{"formula": "glassy Hf2Si2O5N2", "case": "reaction Hf-O + NH3 → Hf-NH2 + H-O of one molecule with one Hf-O bond, for cleavage of one 2.02 Å bond selected for a low transition-state energy, where the attacked Hf has 6 O neighbors and the departing O has 2 Hf neighbors, with an Hf–O–Hf angle of 104°", "xc": "r2SCAN on r2SCAN+rVV10 geometries", "remark": "the same calculation in r2SCAN+rVV10 missed its lab check on reaction energies; a learned potential made the glass; other bonds change too; the search is unsure in glasses with a metal; includes a lasting rearrangement of the glass", "ΔE_rxn (vs. free molecule + empty glass, negative = favourable) [eV]": -0.69}
{"formula": "SiH3CH3* → CH3* + SiH3* on C54-TiSi2(111) (Si-terminated) with 17.6 Ti/nm² preadsorbed", "case": "A = 1.36 nm²", "xc": "RPBE//rev-vdW-DF2", "remark": "not checked against measurements; the program warned about an electronic state; an adsorbed state may be short-lived; it may split as it lands", "ΔEr (each adsorbed species calculated separately) [eV]": -0.44}
{"formula": "bond scission in SiH3SiH2SiH2* to give SiH3SiH2* and SiH2* on NiSi(010) with a mixed Ni–Si termination (axis convention b < a < c)", "xc": "rev-vdW-DF2", "remark": "not checked against measurements; an adsorbate has partly split", "ΔEr (each adsorbed species calculated separately) [eV]": -0.69}
{"formula": "F transfer from Al(CH3CH(CH2)CH3)3F* to the Al/Ru-terminated RuAl(110) surface to give Al(CH3CH(CH2)CH3)3* and F*", "xc": "r2SCAN+rVV10//rev-vdW-DF2", "remark": "this method puts whole depositions too far uphill; the slab's lower magnetic state isn't used", "ΔEr (each adsorbed species calculated separately) [eV]": -0.27}